Si(100)-(2×1), with one H on each dimer atom, gain peak (mostly the antisymmetric deformation of CH3 bonded to Al) in the infrared difference spectrum (after less before, reacting groups only, field normal to the surface, 20 cm-1 line width) of the step Si-H* + AlMe3 → Si-AlMe2* + CH4, 1.2 nm² cell by r²SCAN+rVV10 (remark: the product may have lower forms) → harm. freq. 1423 cm-1
alpha-quartz SiO2 (P3221), B on Si's site next to interstitial F, charge -1, C1 symmetry, local vibrational mode: the 3rd highest of 4, in a phonon gap by RPBE at r²SCAN's lattice (remark: its lab check passed, but had no case like this) → harm. freq. 915 cm-1